Computed values

- CsSbO2 in C2/c: DFT (r2SCAN) cell volume per atom 24 A^3/atom
- rock salt NaF: diffusion Monte Carlo on cohesion (with LDA's fixed nodes, against r2SCAN+rVV10) DMC correction to the cohesive energy 0.00 eV atom⁻¹
- Sn2In2Co3(101) in Immm: DFT (r2SCAN) work function Φ 4.7 eV
- AlFe3Y2 in R-3m: DFT (r2SCAN) shear modulus G 55.8 GPa, modulus of elasticity 137 GPa